{"compound": "adsorbate-free Cu (111) facet", "system": "surface Cu atom (bonded to 9 Cu, and to Si of the adsorbate; level with the adsorbate-free surface's top heavy atom; one of 2 alike) beside reacted SiH2I2 (split into H2ISi (on Cu) and I (on Cu)), coverage 1.14 per nm²", "method": "r2SCAN ΔSCF on r2SCAN+rVV10 geometries", "remark": "its lab check passed, but had no case like this; other products may be lower", "BE(Cu 2p3/2) relative to the Fermi edge with single-line experimental calibration [eV]": 932.81, "Cu 2p3/2 binding energy shift relative to the substrate peak [eV]": 0.01, "initial-state term of ΔEB(Cu 2p3/2) relative to the substrate line [eV]": -0.08, "final-state contribution to the Cu 2p3/2 core-level shift relative to the substrate peak [eV]": 0.09}